rev-vdW-DF2 gives the reaction Al(CH3CH(CH2)CH3)2F* → Al(CH3CH(CH2)CH3)F* + CH3CH(CH2)CH3* on Al-terminated D023-ZrAl3(110) a Al-C distance in the transition state (breaking bond) of 2.43 Å, a magnitude of the transition state's imaginary frequency (rigid slab) of 74 cm-1, a net Bader charge on the adsorbate in the transition state of -1.14 e and a zero-point correction to the forward barrier of -0.01 eV.
rev-vdW-DF2 gives the reaction Al(CH3)2(Cp)* → Al(CH3)(Cp)* + CH3* on Al/Cu-terminated θ-CuAl2(101) a Al-C distance in the transition state (breaking bond) of 2.72 Å, a magnitude of the transition state's imaginary frequency (rigid slab) of 58 cm-1, a net Bader charge on the adsorbate in the transition state of -0.31 e and a zero-point correction to the forward barrier of -0.01 eV.